Calculated properties

The (010) surface of HgZnS2 [Pmn21] (8.0 Å film) was studied in PET-MAD-S 1.6 (machine-learned potential), where its surface energy equals 0.27 J/m².